Simulation summary

Crystal, Space group, Case, Theory, Remark, Result
YAlS3, Pnma, holes in the valence band, HSE06+SOC, -, maximum PF/τ at 300 K 6.2 ×10¹⁰ W/(m K² s); maximum PF/τ at 600 K 19 ×10¹⁰ W/(m K² s); maximum PF/τ at 900 K 32 ×10¹⁰ W/(m K² s)
Mg(IO3)2, P21, electrons, r²SCAN+SOC, -, Seebeck coefficient S at T = 600 K and doping concentration 1e+18 cm⁻³ -711 μV/K; Seebeck coefficient S at T = 600 K and doping concentration 1e+19 cm⁻³ -513 μV/K; Seebeck coefficient S at T = 600 K and doping concentration 1e+20 cm⁻³ -316 μV/K; Seebeck coefficient S at T = 600 K and doping concentration 1e+21 cm⁻³ -128 μV/K
L12 NbZn3, Pm-3m, -, DFT-r2SCAN, -, rms vibrational amplitude of niobium along a single axis at T = 298 K 0.059 angstrom; rms vibrational amplitude of zinc along a single axis at T = 298 K 0.078 angstrom
melilite-type Ba2ZnGe2OS6, -, conduction electrons, HSE06+SOC, -, Seebeck coefficient S at T = 600 K and doping concentration 1e+18 cm⁻³ -429 μV/K; Seebeck coefficient S at T = 600 K and doping concentration 1e+19 cm⁻³ -237 μV/K; Seebeck coefficient S at T = 600 K and doping concentration 1e+20 cm⁻³ -91 μV/K
AgMgF3, R-3c, holes in the valence band, r²SCAN+SOC, "The holes are so heavy that they may hop rather than move in bands, which the calculation assumes", maximum PF/τ at 300 K 24 ×10¹⁰ W/(m K² s); maximum PF/τ at 600 K 24 ×10¹⁰ W/(m K² s); maximum PF/τ at 900 K 22 ×10¹⁰ W/(m K² s)
Ca2Sn3O8, P63mc, -, DFT-r2SCAN, -, elastic tensor component C11 220 GPa; elastic tensor component C12 109 GPa; elastic tensor component C13 80.1 GPa; elastic tensor component C33 122 GPa; elastic tensor component C44 25.4 GPa
Ag2O3, Fdd2, -, DFT-r2SCAN, -, refractive index for light polarized along the a axis 3.682; nb 3.481; nc 2.903
Cu2InAlSe3S, P1, -, r²SCAN+SOC, "The undoped crystal's own electrons and holes change the coefficient by 10 μV/K or more up to 10¹⁹ per cm³ at 900 K, and the second set's often at heavier doping and lower temperature too. Those values hang on the gap, and on giving electrons and holes the same relaxation time. r2SCAN usually makes a gap too narrow. HSE06 gives these bands a gap of 1.55 eV", "intrinsic σ/τ along the most conductive axis at 600 K 0.0029 ×10¹⁸ per Ω m s; intrinsic σ/τ along the most conductive axis at 900 K 0.072 ×10¹⁸ per Ω m s; σ2/τ (undoped, 600 K) 0.0027 ×10¹⁸ per Ω m s; σ2/τ (undoped, 900 K) 0.069 ×10¹⁸ per Ω m s; undoped conductivity-to-relaxation-time ratio in the third most conductive principal direction at 600 K 0.0024 ×10¹⁸ per Ω m s; undoped conductivity-to-relaxation-time ratio in the third most conductive principal direction at 900 K 0.062 ×10¹⁸ per Ω m s"